Computed values

r2SCAN with semicore states predicts that an O atom (bonded to 3 In at 2.11 to 2.15 Å) in amorphous mixed oxide of indium, gallium and zinc in the atomic proportions 3:1:2 (quenched structure 5, no defects) (remark: such values missed their lab check; a learned potential made the glass) has a ¹⁷O quadrupolar coupling constant C_Q of 4.76 MHz.
LC-ωPBE-D3(BJ)/SMD//B3LYP-D4 gives the oxidation of the Si–Si bond in the silicon cluster model Si(SiH3)(OH)2-SiH3 by HO2⁻ in aqueous solution (reactants plus 3 explicit H2O, etchant conc. 1 M, multistep oxidative route) (remark: this method missed its lab check) a ΔG‡ at 25 °C (maximum rise in G from the reactants or any prior minimum) of 45.5 kJ mol⁻¹ and a log10(k_Eyring/s⁻¹) per bond at 25 °C with 1 mol/L etchant of 4.8.
PBE0-D3(BJ) gives the gas-phase reaction Ti(OMe)4 + H2O → Ti(OH)(OMe)3 + MeOH a magnitude of the imaginary frequency at the transition state of 811 cm⁻¹, a r‡(O···H), breaking of 1.231 Å, a r‡(Ti···O), breaking of 2.065 Å, a dTS(O-H), forming bond of 1.165 Å and a dTS(Ti-O), forming bond of 2.075 Å.
rev-vdW-DF2 gives Al(N(CH3)2)2 on Al-terminated RuAl(100) (remark: this method missed its lab check) a formation energy relative to Al(s), CH4(g), NH3(g) and H2(g) of 1.48 eV.
r2SCAN with semicore states gives a Zn atom (bonded to 5 O at 2.00 to 2.31 Å) in amorphous mixed oxide of indium, gallium and zinc in the atomic proportions 1:3:2 (quenched structure 1, no defects) (remark: such values missed their lab check; a learned potential made the glass; the sign means little, as η is near 1) a ⁶⁷Zn quadrupolar coupling constant C_Q of -20.1 MHz.
r2SCAN meta-GGA predicts that cubic niobium(III) nitride (Fm-3m, cubic) ([110] tensile deformation with full transverse and shear relaxation) (remark: in r2SCAN the structure is unstable, or nearly so, even before it's strained) has a true stress at 7.2% elongation of 12.1 GPa and a true stress at 7.5% elongation of 11.5 GPa.
r2SCAN-D4/SMD//B3LYP-D4 predicts that Ge–Si bond cleavage in Ge(GeH3)2(OH)-SiH3 (a cluster model of SiGe) by F⁻ in aqueous solution (explicit solvation by 3 extra waters, 1 molar etchant, direct channel, not via an adduct) (remark: this method missed its lab check; the change with temperature is unreliable; ωB97M-V's barriers for Ge and SiGe are far above those from measured etch rates) has a log10(k_Eyring/s⁻¹) per bond at 80 °C with 1 mol/L etchant of -8.9.
ωB97M-V//ωB97X-D3(BJ) predicts that the gas-phase reaction Hf(CH3)2Cp2 + cyclo[OSiH2OSiH2OSiH2] → Hf(OSiH2OSiH2OSiH2(cyclo[CHCHCHCHCH]))(CH3)2Cp (second reactant: a molecular model of a siloxane ring of three Si; surface modeled: silica) (remark: not checked against measurements; another of the model's groups binds in the highest saddle, which may lie too low) has a H(TS) − H(separated reactants) at 298 K on the singlet (S = 0) surface of 158.6 kJ mol⁻¹.
HSE06 hybrid DFT predicts that interstitial zinc (Zn_i) in wurtzite zinc monoxide (lowest-energy structure taken separately for each charge) (remark: not checked against measurements) has a relaxation volume (charge state +2, electron reservoir at the VBM) of 14.0 Å³, a ΔV_rel (q = +2, EF = EC) of 19.2 Å³, a linear strain dependence of the formation energy under in-plane biaxial tension on (001), defect charge +2, Fermi level pinned at the valence band edge of -190 meV/% and a first derivative of the defect formation energy with respect to tensile strain, [100] uniaxial stress, q = +2, Fermi level pinned at the top of the valence band of -54 meV/%.
DFT (PBEsol) gives Mg-Si co-doped wurtzite AlN with 16.7% Mg and 16.7% Si on the cation sites (zero external stress, random alloy modelled by one Al32Mg8Si8N48 SQS, no domain walls) (remark: not checked against measurements) a stiffness coefficient C11 of 347 GPa, a stiffness coefficient C12 of 129 GPa, a stiffness coefficient C13 of 104 GPa, a stiffness coefficient C33 of 321 GPa and a stiffness coefficient C44 of 103 GPa.
harmonic transition-state theory on rev-vdW-DF2 predicts that MoO(OH)N* dissociation to MoO2N* and H* on the Mo/N termination of β-Mo2N(001) (remark: this method missed its lab check on barriers) has a log₁₀ of the forward rate constant kf (s⁻¹) at 200 °C of 1.1, a log₁₀ of the forward rate constant kf (s⁻¹) at 300 °C of 3.0, a log₁₀ of the forward rate constant kf (s⁻¹) at 400 °C of 4.3 and a log10 kb (s⁻¹ per site, unit coverages) at 300 °C of -1.1.
PBE0-D3(BJ)//ωB97X-D3(BJ) predicts that gaseous TaCl(OMe)⁺ (triplet, cation of: chloro(methoxo)tantalum) (remark: the singlet is spin-contaminated, so the true gap is probably about twice this) has a ΔE_elec(singlet − triplet) of 0.16 eV.
r2SCAN meta-GGA predicts that 1.85 at.% N-substituted Ge (Fd-3m, impurity density 8.1×10²⁰ cm⁻³) (periodically repeated neutral dopants, lattice constants fixed at the undoped r2SCAN values, no SOC, L-point conduction band edge) (remark: not checked against measurements; its carriers are neither clearly free nor bound; the conduction band edge is ill-defined) has a doping-induced shift of the lowest level of the split conduction band edge of -0.697 eV, a spectral weight of the lowest level of the split conduction band edge of 31 %, an energy shift on doping of the second-lowest component of the split conduction band minimum of 0.222 eV and a CB-edge spectral weight in the 2nd-lowest split level of 65 %.
r2SCAN-D4//ωB97X-D3(BJ) gives the gas-phase dissociative electron attachment e⁻ + Hf(CH2SiMe3)Cl3 → Hf(CH2SiMe3)Cl2⁻ + Cl (remark: not checked against measurements) a 0 K thermochemical limit for the reaction of 4.48 eV.
scalar-relativistic CCSD(T) gives the N + Ba system (two neutral atoms in free space) (lowest state found, referenced to the free atoms) (remark: not checked against measurements) a two-body interaction energy at 1.2 Å separation of 22.80 eV, a two-body interaction energy at 1.3 Å separation of 12.57 eV, a two-body interaction energy at 1.4 Å separation of 6.430 eV, a two-body interaction energy at 1.5 Å separation of 2.755 eV, a two-body interaction energy at 1.6 Å separation of 0.551 eV and a two-body interaction energy at 1.8 Å separation of -1.546 eV.
rev-vdW-DF2 gives the sublimation 2 BiI3(s) → Bi2I6(g) (layered structure, space group R-3, 2 formula units per primitive cell) (remark: this method missed its lab check on differences between like compounds; probably too high, as the crystal has no thermal expansion or disorder) a molar sublimation entropy Δ_subS_m(298 K, 1 bar) of 249 J/(mol K).
r2SCAN meta-GGA predicts that an O atom (bonded to 1 In, 1 Ga and 1 Zn; 3.44 Å from the defect) at an O vacancy holding one H (charge -1; as H on metal; the missing O was bonded to 1 In and 2 Ga; nearest metals Ga at 1.5 Å, In at 1.6 Å, Ga at 2.3 Å, Ga at 3.3 Å and Zn at 3.6 Å) in amorphous mixed oxide of indium, gallium and zinc in the atomic proportions 1:4:1 (remark: such values missed their lab check; a learned potential made the glass; metals trap two of the electrons, and in HSE06 such forms are almost never as stable as charge +1) has a ¹⁷O quadrupolar coupling constant C_Q of 3.96 MHz and an asymmetry parameter η of the electric field gradient tensor of 0.53.
r2SCAN+rVV10 gives the reaction Ru(tmm)(CO)3 → Ru(tmm)(CO)2* + CO* (Ru(tmm)(CO)3 = tricarbonyl(trimethylenemethane)ruthenium) at a full inhibitor layer of pivalic acid (bound by tBuCOOH → C5H9O2* + ½ H2; 3.9 per nm²), less one molecule per cell, on clean TiN(100) (1.78 nm² periodic slab model) (remark: not checked against measurements; from a constrained structure, not a true saddle) a transition-state energy relative to the separated reactants of 1.81 eV, an Ea from the adsorbed state of 2.27 eV and a ΔETS, inhibited minus uninhibited surface, each at its best site of 2.58 eV.
DD-r2SCAN predicts that hafnium-site silicon (Si_Hf) in monoclinic hafnium(IV) oxide (μ_tot(q = -1) = 1 μB, μ_tot(q = -2) = 0 μB) (remark: the host also self-traps holes; such values missed their lab check) has an emission linewidth at 0 K for hole capture by the -2 charge state of 0.63 eV.
PBEsol on HSE06 geometries gives Au on Si's site next to interstitial C in diamond cubic Si (Fd-3m) (charge -2, spin 1/2, about Cs symmetry, nucleus: Si with 4 Si at 2.30 to 2.36 Å, 3.35 Å from the atom with the most spin, mean of 2 alike) (remark: another electronic state than HSE06's; the isotropic part lacks core polarization) an isotropic ²⁹Si hyperfine parameter A_iso of -28.9 MHz and a b(²⁹Si) (A∥ = a + 2b) of -3.88 MHz.
ωB97M-V/SMD//B3LYP-D4 predicts that the third TS of the aqueous Ga(OH)2(H2O)-PH2 + HCl reaction (Ga-P bond-breaking pathway, cluster model of GaP) (3 further explicit waters, etchant at 1 mol/L, its parts already together, a path on which the metal first binds the new group; at this point: Ga-P breaks) has a Wiberg bond order between the central Ga and the leaving P of 0.23, an intrinsic atomic orbital partial charge on the central gallium atom of 1.14 e and a charge of the departing P atom in the intrinsic atomic orbital basis of 0.14 e.
harmonic transition-state theory on rev-vdW-DF2 predicts that the reaction cyclo[CH(SiI)CHCHCHCH]* → cyclo[CH(Si)CHCHCHCH]* + I* on Si-terminated hexagonal MoSi2(10-11) (remark: this method missed its lab check on barriers) has a log₁₀ of the forward rate constant kf (s⁻¹) at 200 °C of 7.2, a log₁₀ of the forward rate constant kf (s⁻¹) at 300 °C of 8.0 and a log₁₀ of the forward rate constant kf (s⁻¹) at 400 °C of 8.7.
r2SCAN meta-GGA predicts that Sc-substituted polar orthorhombic Hf0.5Zr0.5O2 with Sc on 6.25% of cation sites and 1.56% of the O sites vacant to compensate it ((001) film with εxx = εyy = +2% in the film plane, one Hf15Zr15Sc2O63 SQS supercell, homogeneous reversal, former spacer layers carrying the polarization afterwards and former polar layers acting as spacers) (remark: not checked against measurements) has a ΔEsw (switching barrier) of 12.0 meV per formula unit, a ΔE between final and initial polarization states, E_final − E_initial, with dopants kept on their original sites of 4.9 meV per formula unit and a spontaneous polarization Ps (half the switched charge along c) of 40.1 μC cm⁻².
r2SCAN meta-GGA predicts that low-density a-InGaZnO4 (5.53 g/cm³) with interstitial F (-1 charge state, F as fluoride coordinated to one Zn (2.13 Å) and two In (2.16, 2.38 Å)) (remark: a learned potential made the glass) has a highest defect-mode frequency in the harmonic, fixed-host approximation of 376 cm⁻¹ and a Bader charge of that F of -0.80 e.
scalar-relativistic PBE0 gives the La + Au system (two neutral atoms in free space) (b = 0 trajectory on the lowest electronic state found, as a function of relative translational energy) (remark: not checked against measurements) a r_min(E = 1000 eV) of 0.778 Å and a r_min(E = 3000 eV) of 0.575 Å.
transition-state theory on optB88-vdW//r2SCAN+rVV10 predicts that bis(cyclopentadienyl)ruthenium adsorbed on a full inhibitor layer of butylphosphonic acid (bound by BuPO3H2 → PC4H10O3* + ½ H2; 5.4 per nm²) on bare Cu(111) (1.48 nm² cell) (remark: not checked against measurements; with estimated vibrations) has a common logarithm of k_des in s⁻¹ for the molecularly adsorbed species leaving intact at 150 °C of 10.7, a common logarithm of k_des in s⁻¹ for the molecularly adsorbed species leaving intact at 250 °C of 11.8 and a common logarithm of k_des in s⁻¹ for the molecularly adsorbed species leaving intact at 350 °C of 12.5.
RPBE//rev-vdW-DF2 predicts that cyclo-CH2CH2CH2CHCHCH_ads at the Ir(111) surface (remark: the same calculation in rev-vdW-DF2 missed its lab check) has a formation energy with CH4(g) and H2(g) as reference states of 6.18 eV.
r2SCAN on r2SCAN+rVV10 geometries gives an N atom (in C6H20HfN3O3Sn; bonded to 2 C and Sn; one of 2 alike) of the adsorbed product of the step Hf-O-H* + Sn(NMe2)4 → Hf-O-Sn(NMe2)3* + HNMe2 (earlier: HfCl4 binds at O-H and loses Cl as HCl, then H2O replaces the grafted group's Cl with OH, releasing HCl (three times)) on (101) face of alpha-cristobalite SiO2 carrying 4.9 hydroxyls per square nanometre as single silanols (coverage 0.61 × 10¹⁴ cm⁻²) (remark: the product may have lower forms) a net Bader charge of the nitrogen atom in the ground state of -1.30 e, a QTAIM charge of N in the presence of the core hole, including the hole's charge of -1.18 e, an extra electrons in the adsorbate's Bader volumes with the core hole relative to the ground state (overestimate of charge transfer) of 0.08 and a range of initial-state N 1s core-level shifts among like atoms (max − min) of 0.15 eV.
HSE06 on r2SCAN+rVV10 geometries predicts that the NbOI2-type NbOBr2 monolayer (at +4% strain along the metal-oxygen chain axis with the other axis held, relaxed from a polar start) (remark: not checked against measurements) has a calculated bandgap of 2.18 eV.
DFT (PBEsol) gives LiNi2Si (Fm-3m) (r2SCAN structure) a Sharvin conductance per unit area through the (001) plane of 1.16 ×10¹⁵ S/m², a Sharvin conductance per unit area through the (110) plane of 1.19 ×10¹⁵ S/m² and a Sharvin conductance per unit area through the (111) plane of 1.23 ×10¹⁵ S/m².
transition-state theory on r2SCAN+rVV10 predicts that tricarbonyl(2,3-dimethylbutadiene)ruthenium adsorbed on a full inhibitor layer of (dimethylamino)trimethylsilane (bound by SiMe3(NMe2) → SiC5H14N* + ½ H2; 1.9 per nm²), less one molecule per cell, on clean Ru(0001) (in-plane cell area 1.57 nm², pressure of the gas 10 Pa) (remark: not checked against measurements; with estimated vibrations) has a log10(equilibrium coverage) of the molecularly adsorbed species at 250 °C, as a fraction of sites and with reactions neglected of 0.0.
LDA on r2SCAN+rVV10 geometries gives La substituting for Hf paired with an O vacancy at the 180° domain wall on (100) in polar orthorhombic (Pca2₁) HfO2 (with the tetragonal pattern reversed and the polar layers in register, charge +1, defect at (0, 0, 0) and (0.25, -0.25, 0.25) of the non-polar parent's cell, 3-fold O site, one defect per 51 Å² of wall) (remark: not checked against measurements; the defect's form is only metastable; the wall slides freely from some places; uncorrected for its images' field, which can attract the wall) an energy of attraction between the defect and the domain wall (negative if they repel) of 1.337 eV.